Simulation summary

Task: estimate the PET-OMAD-S (machine-learned potential) result for CuLi5 (P4/mmm) (remark: without LO-TO splitting).
Answer: maximum zone-center phonon frequency (no LO-TO splitting) 357 cm⁻¹

Q: What does SevenNet-0 (machine-learned potential) give for Ti2YN3 (I4/mmm) (remark: without LO-TO splitting)?
A: The maximum zone-center phonon frequency (no LO-TO splitting) is 527 cm⁻¹.